amorphous SiO2 with 4.1 OH per nm², MoCl5 adsorbed on a full inhibitor layer of (dimethylamino)trimethylsilane (bound by SiMe3(NMe2) + H* → SiC3H9* + C2H7N; 2.8 per nm²), less one molecule per cell,, 1.45 nm² cell, gas at 10 Pa by transition-state theory on rev-vdW-DF2//r2SCAN+rVV10 (remark: not checked against measurements; one patch of a glass that a learned potential made; the slab has a lower form; with estimated vibrations) => log10 θeq of the intact molecule at 400 °C, neglecting reactions -9.2
clean (110) facet of W, pyrrole adsorbed, supercell area 1.13 nm², p_gas = 10 Pa by transition-state theory on optB88-vdW//r2SCAN+rVV10 (remark: not checked against measurements) => log10 θeq of the intact molecule at 250 °C, neglecting reactions 0.0
clean (0001) facet of Ru, bis(cyclopentadienyl)ruthenium adsorbed on a full inhibitor layer of butanethiol (bound by BuSH → C4H9S* + ½ H2; 5.7 per nm²), less one molecule per cell,, supercell area 1.57 nm², p_gas = 10 Pa by transition-state theory on rev-vdW-DF2//r2SCAN+rVV10 (remark: not checked against measurements; with estimated vibrations) => log10 θeq of the intact molecule at 250 °C, neglecting reactions -9.0
amorphous Si3N4 with 4.3 NH2 and 4.3 NH per nm², HfI4 adsorbed on a full inhibitor layer of acetic acid (bound by AcOH + NH2* → C2H3O2* + NH3; 4.3 per nm²), less one molecule per cell,, 1.16 nm² cell, gas at 10 Pa by transition-state theory on HSE06-D3(BJ)//r2SCAN+rVV10 (remark: not checked against measurements; one patch of a glass that a learned potential made; the slab has a lower form; with estimated vibrations) => log10 θeq of the intact molecule at 250 °C, neglecting reactions 0.0
a-Al₂O₃ slab with 7.2 surface OH per nm², MoCl5 adsorbed on a full inhibitor layer of pyrrole (bound by pyrrole + OH* → C4H4N* + H2O; 2.7 per nm²), supercell area 1.11 nm², p_gas = 10 Pa by transition-state theory on HSE06-D3(BJ)//r2SCAN+rVV10 (remark: not checked against measurements; one patch of a glass that a learned potential made; the slab has a lower form; with estimated vibrations) => log10 θeq of the intact molecule at 400 °C, neglecting reactions -3.2
amorphous HfO2 with 6.7 OH per nm², dichlorobis(cyclopentadienyl)hafnium adsorbed on a full inhibitor layer of (dimethylamino)trimethylsilane (bound by SiMe3(NMe2) + H* → SiC3H9* + C2H7N; 2.5 per nm²), 1.19 nm² cell, gas at 10 Pa by transition-state theory on HSE06-D3(BJ)//r2SCAN+rVV10 (remark: not checked against measurements; one patch of a glass that a learned potential made; with estimated vibrations) => log10 θeq of the intact molecule at 250 °C, neglecting reactions -5.5
bare TiN(100), butanoic acid adsorbed, 1.16 nm² cell, gas at 10 Pa by transition-state theory on optB88-vdW//r2SCAN+rVV10 (remark: not checked against measurements) => log10 θeq of the intact molecule at 250 °C, neglecting reactions -1.8